First-principles data

r2SCAN shifted to the HSE06 gap run on NaMgCoH6 [F-43m] finished: photon energy hν at the 10 per micron onset of direct absorption = 6.80 eV, linear absorption coefficient (direct transitions, 589 nm) = 0.00 per μm, η_max of an ideal 0.5 μm thick solar cell (direct transitions only) = 0.0 %
r2SCAN+U shifted to the HSE06 gap run on WGaRb2F6 [Fm-3m] finished: photon energy hν at the 10 per micron onset of direct absorption = 4.31 eV, linear absorption coefficient (direct transitions, 589 nm) = 0.00 per μm, η_max of an ideal 0.5 μm thick solar cell (direct transitions only) = 0.9 %
r2SCAN+rVV10 shifted to the HSE06 gap run on Rb2AgCmBr6 [Fm-3m] finished: photon energy hν at the 10 per micron onset of direct absorption = 5.89 eV, linear absorption coefficient (direct transitions, 589 nm) = 0.00 per μm, η_max of an ideal 0.5 μm thick solar cell (direct transitions only) = 0.0 %
r2SCAN shifted to the HSE06 gap run on cubic caesium perchlorate finished: photon energy hν at the 10 per micron onset of direct absorption = 8.83 eV, linear absorption coefficient (direct transitions, 589 nm) = 0.00 per μm, η_max of an ideal 0.5 μm thick solar cell (direct transitions only) = 0.0 %
r2SCAN shifted to the HSE06 gap run on Re2CdBa3O9 [P-3m1] finished: photon energy hν at the 10 per micron onset of direct absorption = 1.58 eV, η_max of an ideal 0.5 μm thick solar cell (direct transitions only) = 30.2 %
r2SCAN+U shifted to the HSE06 gap run on UCeO4 [R-3m] finished: photon energy hν at the 10 per micron onset of direct absorption = 1.67 eV, η_max of an ideal 0.5 μm thick solar cell (direct transitions only) = 27.5 %
r2SCAN shifted to the HSE06 gap run on Cm2Tc2O7 [Fd-3m] finished: photon energy hν at the 10 per micron onset of direct absorption = 3.22 eV, linear absorption coefficient (direct transitions, 589 nm) = 0.00 per μm, η_max of an ideal 0.5 μm thick solar cell (direct transitions only) = 4.4 %
r2SCAN shifted to the HSE06 gap run on ZnGeF6 (zinc fluorogermanate) [Fm-3m] finished: photon energy hν at the 10 per micron onset of direct absorption = 8.32 eV, linear absorption coefficient (direct transitions, 589 nm) = 0.00 per μm, η_max of an ideal 0.5 μm thick solar cell (direct transitions only) = 0.0 %
r2SCAN shifted to the HSE06 gap run on spinel lithium zinc chloride finished: photon energy hν at the 10 per micron onset of direct absorption = 6.62 eV, linear absorption coefficient (direct transitions, 589 nm) = 0.00 per μm, η_max of an ideal 0.5 μm thick solar cell (direct transitions only) = 0.0 %
r2SCAN+rVV10 shifted to the HSE06 gap run on C24H14 [P2_1/c] finished: photon energy hν at the 10 per micron onset of direct absorption = 1.37 eV, linear absorption coefficient (direct transitions, 589 nm) = 21 per μm, η_max of an ideal 0.5 μm thick solar cell (direct transitions only) = 24.0 %
r2SCAN shifted to the HSE06 gap run on SiO2 [I-43m] finished: photon energy hν at the 10 per micron onset of direct absorption = 9.56 eV, linear absorption coefficient (direct transitions, 589 nm) = 0.00 per μm, η_max of an ideal 0.5 μm thick solar cell (direct transitions only) = 0.0 %
r2SCAN shifted to the HSE06 gap run on PuAlO3 [Pm-3m] finished: photon energy hν at the 10 per micron onset of direct absorption = 2.86 eV, linear absorption coefficient (direct transitions, 589 nm) = 0.00 per μm, η_max of an ideal 0.5 μm thick solar cell (direct transitions only) = 6.3 %